First-principles data

Calculations on a (110)-oriented surface of ordered TiGe1.5Si0.5 [C2] with DFT-r2SCAN yield a surface energy of 1.43 J/m².
Calculations on Sc3Mg12Si [P21/m] with DFT-r2SCAN yield a volume of 22.4 Å³ per atom.